Formula & Case & Functional & Remark & Mean Born effective charge of Ga along a [e] & Mean Born effective charge of Ga along b [e] & Mean Born effective charge of Ga along c [e] & Mean Born effective charge of O along a [e] & Mean Born effective charge of O along b [e] & Mean Born effective charge of O along c [e] \\
\hline
anatase TiO2 with 1 Ga for Ti and 1 V for Ti in 16 formula units & lowest arrangement found, stress-free, space group P1, the ideal anatase cell's axes a ≤ b & PBEsol on r2SCAN+rVV10 geometries & not checked against measurements & 3.93 & 3.79 & 3.94 & -3.17 & -3.10 & -2.80 \\